Calculated properties

crystal, system, theory, remark, Arrhenius activation energy for desorption of the gaseous product at 250 °C [eV], log10 of the desorption rate constant of the gaseous product in s⁻¹ at 250 °C
amorphous Si3N4 with 4.3 NH2 and 4.3 NH per nm², "reaction [C5H7O2]* + Ru(dmbd)(CO)3 → [C5H7O2]Ru(dmbd)(CO)2* + CO (Ru(dmbd)(CO)3 = tricarbonyl(2,3-dimethylbutadiene)ruthenium) at a full inhibitor layer of acetylacetone (enol) (bound by Hacac + NH2* → C5H7O2* + NH3; 3.4 per nm²), less one molecule per cell,, 1.16 nm² cell, gas at 10 Pa", transition-state theory on ωB97M-V//r2SCAN+rVV10, not checked against measurements; its edge-sharing tetrahedra may be unusually reactive; one patch of a glass that a learned potential made; the slab has a lower form; with estimated vibrations, 0.16, 12.7
(101) face of α-cristobalite (SiO2) bearing 4.9 NH2 groups per square nanometer, "reaction NH2* + aniline → NHPh* + NH3, 10 Pa gas pressure, 1.63 nm² cell", transition-state theory on ωB97M-V//r2SCAN+rVV10, "not checked against measurements; the slab has a lower form; the surface is metastable, as it has a lower form", 0.30, 12.2
aminated monoclinic HfO2(001) with 3.8 × 10¹⁴ cm⁻² bridging NH2 and 3.8 × 10¹⁴ cm⁻² bridging OH, "reaction NH2* + BuSH → SBu* + NH3 (BuSH = butanethiol), 10 Pa gas pressure, 1.06 nm² cell", transition-state theory on ωB97M-V//r2SCAN+rVV10, not checked against measurements; the slab has a lower form, 0.44, 12.0
amorphous Al2O3 with 7.2 OH per nm², "reaction C6H6O3P* + H* → C6H6 + HO3P* at a full inhibitor layer of phenylphosphonic acid (bound by PhPO3H2 + OH* → PC6H6O3* + H2O; 3.6 per nm²), 1.11 nm² cell", transition-state theory on rev-vdW-DF2//r2SCAN+rVV10, r2SCAN+rVV10 missed its lab check on layers' densities and losses; one patch of a glass that a learned potential made; the slab has a lower form, 0.37, 11.4
amorphous Ta2O5 surface bearing 4.7 OH groups per nm², "reaction Ru(tmm)(CO)3 → Ru(tmm)(CO)2* + CO (Ru(tmm)(CO)3 = tricarbonyl(trimethylenemethane)ruthenium), 10 Pa gas pressure, 1.27 nm² cell", transition-state theory on rev-vdW-DF2//r2SCAN+rVV10, not checked against measurements; one patch of a glass that a learned potential made; the slab has a lower form, 0.14, 13.0